{"formula": "gas-phase dissociation InMe2(iPr) → InMe2 + iPr", "xc": "PBE0-D3(BJ)//ωB97X-D3(BJ)", "remark": "not checked against measurements", "bond dissociation energy at 0 K [eV]": 2.13}